DFT results

## tantalum niobium nitride (Ta<sub>3</sub>NbN<sub>2</sub>) (space group P3m1)
AM05 results
density of states within about 0.2 eV of the Fermi level: 0.387 states/eV per atom